Sc8AsSe7 (space group Fm-3m); anisotropic Eliashberg theory in r2SCAN; T_c (anisotropic Eliashberg, r2SCAN) 2.5 K
nickel gallium silicide (NiGaSi) (space group F-43m); anisotropic Eliashberg theory in r2SCAN; T_c (anisotropic Eliashberg, r2SCAN) 0.7 K